First-principles data

r2SCAN+rVV10 gives Al₂TaSe₄ in P3̄m1 a largest local moment of 0.85 μ_B, a saturation magnetization of 0.00 T, an absolute value of the spin polarization at E_F of 0.00 % and an E(lowest non-FM order) − E(FM) of -55 meV per magnetic atom.

r2SCAN+rVV10 gives GdIn6GaSe20 in P1 (remark: the magnetic order is undecided) a largest local moment of 6.99 μ_B, a saturation magnetization of 0.10 T and an E(lowest non-FM order) − E(FM) of 0.0 meV per magnetic atom.